At the DLPNO-CCSD(T)/CBS//B3LYP-D4 plus ωB97M-V/SMD solvation level, aqueous silicon–silicon bond oxidation in the Si(SiH3)2(OH)–SiH3 cluster model of Si with peracetic acid as the oxidizer (3 additional explicit water molecules, 1 M etchant, stepwise oxidation) (remark: this method missed its lab check) shows a ΔG(separated reactants → reactant complex) at 25 °C of 23.4 kJ mol⁻¹, a Gibbs free energy of the first transition state (Si-O bond formation) relative to the separated reactants at 25 °C of 98.8 kJ mol⁻¹, a ΔG(INT) vs. separated reactants (adduct, 25 °C) of 86.2 kJ mol⁻¹, a G(TS2) − G(separated reactants) at 25 °C (TS2: Si–O formation, Si–Si and O–O cleavage) of 90.4 kJ mol⁻¹ and a Gibbs free energy change from the separated reactants to the product complex at 25 °C of -508.7 kJ mol⁻¹.